1. asymmetric 27.8° grain boundary (2 -8 7)/(-10 4 1) (Σ13) in fluorite AuAl2: LAK + Landauer transport (remark: the same calculation in r2SCAN missed its lab check on pure metals' clean boundaries; may depend on the cell's size) specific resistance 1.03 fΩ m², mean electron reflection probability (incident from the (2 -8 7) grain) 42.4 %, mean electron reflection probability (incident from the (-10 4 1) grain) 43.6 %, Landauer conductance per area 0.4181 ×10¹⁵ S/m²
2. Ta(CH₃)₂Cl/TaSi₂(10-12) (Si-terminated): optB88-vdW//rev-vdW-DF2 (remark: the same calculation in rev-vdW-DF2 missed its lab check; the surface itself rearranges) formation energy (against Ta(s), CH4(g), HCl(g) and H2(g)) -0.61 eV
3. BuSH adsorbed on bare Co(0001), molecular adsorbate, areal density 1.19 nm⁻²: r2SCAN+rVV10 (remark: at best metastable, as a reacted form is lower in r2SCAN+rVV10) net Bader charge on the adsorbate -0.09 e, work function change on adsorption -1.38 eV, magnitude of the adsorbate's Hirshfeld spin moment 0.05 μB
4. bare (111)-oriented rhodium surface, S atom (bonded to 3 Rh of the surface) of adsorbed atomic S, adsorbate coverage of 1.01 per nm²: RPBE ΔSCF on r2SCAN+rVV10 geometries core-level S 2p3/2 binding energy (from the Fermi level, calibrated to one measured line) 161.67 eV
5. bare Ge(111), with adatoms and rest atoms (2×2), etch step NF3(g) → F (on 1 Ge) + NF2 (near the surface, with no covalent bond to it) (NF3 breaking its N-F bond), simulation cell with a 1.66 nm² cross-section parallel to the surface: rev-vdW-DF2//r2SCAN+rVV10 (remark: not checked against measurements; the path was followed in a higher electronic state) reaction energy (from the separated reactants to the product) -1.69 eV
6. rutile germania, Ga replacing Ge (GaGe): HSE06 hybrid DFT (remark: not checked against measurements) emission width at 300 K (electron capture at charge 0) 0.73 eV
7. aluminum nitride (AlN) (P6₃mc, hexagonal), c-type screw dislocation threading along [0001], [0001] Burgers vector, [0001] line, energetically preferred core among those found, dipole supercell, dipole separation 19 Å: r2SCAN meta-GGA (remark: not checked against measurements) shortest Al-N bond (at the core) 1.75 Å, longest Al-N bond (at the core) 2.12 Å
8. rutile TiO2 with 1 Zn for Ti and 2 Sb for Ti in 8 formula units, lowest arrangement found, stress-free, space group Imm2, the ideal rutile cell's axes a ≤ b, single domain at 0 K and fixed strain: DFT (PBEsol) (remark: the same calculation in r2SCAN+rVV10 missed its lab check; a very soft mode makes the permittivity uncertain along one axis; functionals disagree over twofold along one direction; the cell is polar, so this may be a frozen ferroelectric's response; its symmetry isn't settled; one mode may be slightly unstable; undoped rutile TiO2 comes out much too soft) lower bound on the mean static permittivity 370, lower bound on the static permittivity along a 540, lower bound on the static permittivity along b 540, static permittivity along c 36.2
9. gaseous Ir(acac)3, name: tris(acetylacetonato)iridium: ωB97M-V//ωB97X-D3(BJ) (remark: the ion is at best metastable) C 2p share of the extra electron's orbital in the relaxed anion 61 %, O 2p share of the extra electron's orbital in the relaxed anion 23 %, H 1s share of the extra electron's orbital in the relaxed anion 9 %, share of the extra electron's orbital in the relaxed anion that lies outside the free atoms' occupied shells 5 %, root-mean-square radius of the extra electron's orbital in the relaxed anion 2.1 Å
10. AgO (P42/mmc), r2SCAN structure: HSE06 hybrid DFT product ρλ of resistivity and mean free path (constant mean free path, along a) 24.0 ×10⁻¹⁶ Ω m², product ρλ of resistivity and mean free path (constant mean free path, along c) 14.5 ×10⁻¹⁶ Ω m², product ρλ of resistivity and mean free path (constant mean free path, from the conductivity's mean over directions) 19.7 ×10⁻¹⁶ Ω m²
11. Ti3B4 (Immm): r2SCAN meta-GGA (remark: not checked against measurements) product ρλ of resistivity and mean free path (constant mean free path, along a) 8.61 ×10⁻¹⁶ Ω m², product ρλ of resistivity and mean free path (constant mean free path, along b) 19.5 ×10⁻¹⁶ Ω m², product ρλ of resistivity and mean free path (constant mean free path, along c) 21.3 ×10⁻¹⁶ Ω m², product ρλ of resistivity and mean free path (constant mean free path, averaged over directions) 14.0 ×10⁻¹⁶ Ω m²
12. O vacancy near the interface of La-doped HfO2/SiO2 on Si(001), 0.2 Å into the amorphous HfO2 from interface 2, the first interface of SiO2 with HfO2: TASK (remark: one site in one model; one charge is only metastable; includes a wider rearrangement of the stack; a lower structure may be missing; the same calculation in HSE06 missed its lab check) transition level above valence band of Si (+2/+1) 2.18 eV, transition level above valence band of Si (+2/0) 1.32 eV
13. Ba₄Bi₃ (I-43d, cubic), r²SCAN geometry: r2SCAN with spin–orbit coupling (remark: without dispersion, so weakly bound layers or chains may lie too far apart) mean Fermi velocity 2.47 ×10⁵ m/s
14. CH₃N(CH₃)CH₂CHN(CH₂)CH₃/NiSi₂(111) (Si-terminated): rev-vdW-DF2 (remark: this method missed its lab check) formation energy (against CH4(g), NH3(g) and H2(g)) 5.24 eV
15. WO⁺ + OH⁻ channel in the electron-impact ion-pair dissociation of gas-phase WO(OH): CCSD(T)//ωB97X-D3(BJ) (remark: not checked against measurements) thermochemical threshold energy at 0 K 10.91 eV
16. amorphous In-Ga-Zn-O (In:Ga:Zn = 4:2:3), O atom (bonded to 2 In and 1 Zn; 3.51 Å from the defect) at an O vacancy (charge 0; the missing O was bonded to 3 In and 1 Zn; nearest metals Zn at 1.8 Å, In at 2.1 Å, In at 2.6 Å, In at 2.7 Å and Ga at 3.1 Å): r2SCAN meta-GGA (remark: such values missed their lab check; a learned potential made the glass) quadrupole coupling C_Q of ¹⁷O 2.20 MHz, field-gradient asymmetry η 0.72